Calculated properties

formula, symmetry, case, method, remark, result
Ta2Sn3S2Se8, "P3m1, trigonal", "neutral V(Se) defect (site 3 of 8), vs. pure elements, 45 atoms/cell", r2SCAN+D3(BJ), doubtful: a reported test of magnetic order or of stability may not show what is said of it, E_f 2.55 eV
Cr2FeAl, "F-43m, cubic", -, DFT-PBEsol, doubtful, magnetization M 0.26 μB/atom